Calculated properties

amorphous InGaZnO₄ (a-InGaZnO₄), O atom (neighbours Ga at 1.85 Å (which has 4 O), In at 2.12 Å (5 O), In at 2.15 Å (5 O); 3.6 Å from the defect) at an O vacancy (charge 0; the missing O was bonded to 3 In and 1 Ga; nearest metals Ga at 1.4 Å, In at 1.9 Å, In at 2.2 Å, In at 2.6 Å and Ga at 3.4 Å), broadening = 1 eV, energy calibrated to expt. ZnO peak
functional: r2SCAN with a full core hole
remark: not checked against measurements; a learned potential made the glass
σ_peak (O K-edge absorption, 1st of 2 peaks): 0.99 Mb
σ_abs at O K-edge peak 2 of 2: 0.87 Mb